First-principles data

Task: estimate the hybrid DFT (HSE06) result for the (110) face of Ti2RuAu (space group No. 123) (thickness t = 4.3 Å).
Answer: E_vac − EF 4.19 eV

Q: What does MACE-MPA-0 (machine-learned potential) give for a neutral zinc-site vacancy (V_Zn) (site 6 of 7) in CdZn7O8 (space group No. 156) (64-atom supercell, elemental reference states)?
A: The defect formation energy is 4.18 eV.

Q: What does r2SCAN+rVV10 give for a neutral H interstitial in Mo2V2Se7Te (space group Cm) (24-atom cell, from the pure elements) (remark: doubtful: it includes the strain energy of another functional's geometry)?
A: The defect formation energy is 0.06 eV.

Q: What does SevenNet-l3i5 (machine-learned potential) give for ZrNbAlC (space group No. 187)?
A: The compression modulus is 138 GPa.